Simulation summary

GaIn3P4 (I-42m) by HSE06 hybrid DFT → volume 24.2 Å^3/atom
AgAuGeRaS4 (P2_1) by r2SCAN meta-GGA → volume 25.6 Å^3/atom
LiO3Ta3 (Pm-3m) by r2SCAN meta-GGA → volume 11.2 Å^3/atom
HfN5O4TaZn7 (Cc) by r2SCAN meta-GGA → volume 12.5 Å^3/atom